orthorhombic RbK2IrO2 (Pnnm) by r2SCAN shifted to the HSE06 gap -> n (E ∥ a, λ = 589 nm) 2.02, refractive index n along [010] at λ = 589 nm 2.04, c-axis refractive index at 589 nm 2.09
orthorhombic Y4ZnGa3 (Imm2) by r²SCAN -> Bader volume averaged over Y sites 18.2 Å3, Bader volume averaged over Zn sites 28.5 Å3, Bader volume averaged over Ga sites 29.8 Å3
rhombohedral BiMg2HfO6 (R3) by r²SCAN -> effective mass of electrons 0.73 m_0
orthorhombic LaPtGaSi (Cmcm) by r²SCAN -> Drude plasma frequency 4.69 eV, r.m.s. Fermi speed 6.59 ×10⁵ m/s, electrical resistivity times electron MFP 15.5 ×10⁻¹⁶ Ω m², min. plasma freq. 2.55 eV, highest plasma frequency ω_p in any direction 5.71 eV, best-axis ρλ 10.7 ×10⁻¹⁶ Ω m²
tetragonal Sc3Pd12In (P4/mmm) by r²SCAN -> reflectivity (450 nm) 67 %, reflectivity (550 nm) 59 %, reflectivity (633 nm) 52 %, reflectivity (650 nm) 52 %
ScGeMoO6 (P42nm) by r2SCAN+U -> ΔE_f -2.48 eV/atom
orthorhombic MgInTiS4 (Imma) by r²SCAN -> maximum integrated spin magnetization within an atomic sphere 0.76 μ_B, splitting between spin-up and spin-down bands averaged over the top 1 eV of filled states 0.012 eV, average spin splitting in the lowest 1 eV of unoccupied states 0.076 eV, energy difference E_non-AM − E_AM between the most stable non-altermagnetic and altermagnetic orders 2.3 meV per magnetic atom
tetragonal Ba3ZrRuO7 (I4mm) by r²SCAN -> zirconium electric field gradient (V_zz) 6.72 ×10²¹ V/m², zirconium electric field gradient (EFG) asymmetry parameter 0.00, Zr NQCC (absolute value) 28.6 MHz, highest Zr NQR frequency 8.58 MHz, ruthenium electric field gradient (V_zz) 8.50 ×10²¹ V/m², ruthenium electric field gradient (EFG) asymmetry parameter 0.17
tetragonal Nb4WIr5 (P4/mmm) by r²SCAN -> Drude plasma frequency 7.23 eV, r.m.s. Fermi speed 6.47 ×10⁵ m/s, electrical resistivity times electron MFP 6.53 ×10⁻¹⁶ Ω m², min. plasma freq. 6.25 eV, highest plasma frequency ω_p in any direction 7.67 eV, best-axis ρλ 5.63 ×10⁻¹⁶ Ω m²
hexagonal Y6PtSn2 (P-62m) by r²SCAN -> Fermi-level density of states 0.56 per eV per atom
Sc4SnSe3 (I4/mmm) by HSE -> calculated E_gap 0.00 eV
ZrTa3Ni2 (Fmm2) by r²SCAN -> ΔE_f -0.22 eV/atom